amorphous In-Zn-O with In:Zn = 1:1, Zn atom (bonded to 4 O; 2.13 Å from the defect) at an O vacancy (charge +2; the missing O was bonded to 1 In and 2 Zn; nearest metals Zn at 2.1 Å, Zn at 2.1 Å, In at 2.5 Å, In at 3.4 Å and Zn at 3.5 Å)
functional: r2SCAN meta-GGA
remark: not checked against measurements; a learned potential made the glass; without the cell's charged background, about 0.2 eV higher per unit of positive charge; with the core hole its sign may differ
initial-state Zn 1s binding-energy shift (relative to its element's mean in the defect-free film): 0.22 eV
initial-state Zn 1s binding-energy shift (relative to the same atom without the defect): 0.51 eV

amorphous In-Ga-Zn oxide (In:Ga:Zn = 1:4:1), Zn atom (bonded to 5 O and 1 H; to 5 O without the defect; 1.80 Å from the defect) at interstitial H (charge -1; as H on metal; nearest metals Ga at 1.6 Å, Zn at 1.8 Å, Ga at 2.8 Å, Ga at 2.9 Å and In at 3.1 Å)
functional: r2SCAN meta-GGA
remark: not checked against measurements; a learned potential made the glass; usually not the lowest form at this charge; includes a lasting rearrangement of the glass; without the cell's charged background, about 0.2 eV higher per unit of positive charge; with the core hole its sign may differ
initial-state Zn 1s binding-energy shift (relative to its element's mean in the defect-free film): 0.10 eV
initial-state Zn 1s binding-energy shift (relative to the same atom without the defect): -0.09 eV

amorphous In-Ga-Zn oxide (In:Ga:Zn = 2:1:2), Zn atom (neighbours O at 1.97, 1.98, 2.09 and 2.39 Å; H at 1.70 Å; nearest metal In at 3.07 Å; 1.7 Å from the defect) at interstitial H (charge -1; as H on metal; nearest metals Zn at 1.7 Å, Zn at 1.8 Å, In at 3.0 Å, Ga at 3.0 Å and In at 3.2 Å)
functional: r2SCAN meta-GGA
remark: not checked against measurements; a learned potential made the glass; usually not the lowest form at this charge; without the cell's charged background, about 0.2 eV higher per unit of positive charge; with the core hole its sign may differ
initial-state Zn 1s binding-energy shift (relative to its element's mean in the defect-free film): 0.09 eV
initial-state Zn 1s binding-energy shift (relative to the same atom without the defect): 0.31 eV

amorphous In-Ga-Zn oxide (In:Ga:Zn = 2:1:3), Zn atom (bonded to 4 O; 3.94 Å from the defect) at an O vacancy with one H 3.6 Å away (charge -1; as H on metal; the missing O was bonded to 1 In, 2 Ga and 1 Zn; the metals nearest to the vacant site are Ga at 1.3 Å, In at 1.7 Å, Zn at 2.7 Å, Ga at 3.1 Å and Zn at 3.3 Å)
functional: r2SCAN meta-GGA
remark: not checked against measurements; a learned potential made the glass; metals trap two of the electrons, and in HSE06 such forms are almost never as stable as charge +1; without the cell's charged background, about 0.2 eV higher per unit of positive charge; with the core hole its sign may differ
initial-state Zn 1s binding-energy shift (relative to its element's mean in the defect-free film): -0.17 eV
initial-state Zn 1s binding-energy shift (relative to the same atom without the defect): -0.02 eV